Computed values

La₅OsS₃Cl (Cm), without spin polarization
functional: r²SCAN
density: 6.35 g/cm^3
cohesive energy (E_coh): 5.65 eV atom⁻¹
density of states at the Fermi level: 0.82 per eV per atom

NaPbAsTe3 (Cm)
functional: HSE06
theoretical minimum vertical gap between the valence and conduction bands: 1.33 eV

LuAuO₂ (R3̄m)
functional: r2SCANh
V/N: 15.6 Å3/atom

Rb₄CuSi₂O₇ (P1̄)
functional: r²SCAN
theoretical band gap E_g: 1.68 eV

LiNbO3-type MgSnO₃
functional: HSE06
V/N: 11.1 Å3/atom

SrFeRhAs₂ (I4̄m2)
functional: r²SCAN
maximum atomic magnetic moment μ_max: 2.79 μB
magnetization: 0.00 T
absolute value of the spin polarization at E_F: 0.0 %
min(E_non-FM) − E_FM: -234 meV per magnetic atom

Mg₃WN₄ (Fmm2)
functional: HSE06
V/N: 10.4 Å3/atom

Li5MnO3 (P21/m)
functional: PBE
theoretical minimum vertical gap between the valence and conduction bands: 0.74 eV

NaPt3O6 (Cmmm)
functional: r²SCAN
density: 10.12 g/cm^3
energy relative to competing phases: -21 meV atom⁻¹
cohesive energy (E_coh): 4.38 eV atom⁻¹
density of states at the Fermi level: 0.16 per eV per atom

NaBaIrH₆ (F4̄3m)
functional: r²SCAN
ΔE_f: -0.63 eV atom⁻¹

Gd2HfOs6 (R-3m)
functional: r²SCAN
bulk modulus B_0: 239 GPa

Y₄Zr₃O₁₂ (P1̄)
functional: r²SCAN
density: 5.41 g/cm^3
cohesive energy (E_coh): 7.40 eV atom⁻¹